Ca2Pd3AlSi4 [P-4m2] by DFT (r2SCAN) -> cell volume per atom 17.6 A^3/atom